Within HSE12+SOC, Lu1 S4 Ta1 [C2/c] (remark: without LO-TO splitting) is found to have a highest-frequency Γ mode without LO–TO splitting of 451 cm⁻¹.

Within HSE06, Au2 Ga1 Mg1 Zn1 [P3m1] (remark: without LO-TO splitting) is found to have a highest-frequency Γ mode without LO–TO splitting of 273 cm⁻¹.

Within r²SCAN, Cd1 Pt1 W1 [P4/nmm] (remark: without LO-TO splitting) is found to have a highest-frequency Γ mode without LO–TO splitting of 216 cm⁻¹.

monoclinic AlNbO4 [C2/m] was studied in r²SCAN (remark: without LO-TO splitting), where its highest-frequency Γ mode without LO–TO splitting equals 935 cm⁻¹.

Within rVV10, Sb2S3 [P21/c] (+1.6% biaxial strain in the (010) plane, other dimensions held) (remark: without LO-TO splitting) is found to have a highest-frequency Γ mode without LO–TO splitting of 318 cm⁻¹.

Within PET-OMat-S (machine-learned potential), Na2TlAsSe4 [I-42m] (remark: without LO-TO splitting) is found to have a highest-frequency Γ mode without LO–TO splitting of 274 cm⁻¹.

AlCu [P6/mmm] (-1.2% uniaxial strain along [1-100]) was studied in r²SCAN (remark: doubtful: the k-mesh, or the interpolation on it, may be too coarse; without LO-TO splitting), where its highest-frequency Γ mode without LO–TO splitting equals 361 cm⁻¹.

Within GGA-PBEsol, Cd1 Ti2 [I4/mmm] (on the lattice of Ti2Ir) (remark: without LO-TO splitting) is found to have a highest-frequency Γ mode without LO–TO splitting of 340 cm⁻¹.

Within r²SCAN, Na2TlPSe4 [I-42m] (remark: without LO-TO splitting) is found to have a highest-frequency Γ mode without LO–TO splitting of 417 cm⁻¹.

H6 Ir1 La1 [R-3m] (+1.2% biaxial strain in the (11-20) plane) was studied in r2SCAN+D3(BJ) (remark: without LO-TO splitting), where its highest-frequency Γ mode without LO–TO splitting equals 2158 cm⁻¹.

Within HSE06, Al3 Cu1 Ni2 [P-3m1] (on the lattice of Pd2CuAl3) (remark: without LO-TO splitting) is found to have a highest-frequency Γ mode without LO–TO splitting of 267 cm⁻¹.

Within MACE-MPA-0 (machine-learned potential), ordered AlAs0.2Sb0.8 [R3m] (+2.25% shear strain between [0001] and [11-20]) (remark: without LO-TO splitting) is found to have a highest-frequency Γ mode without LO–TO splitting of 318 cm⁻¹.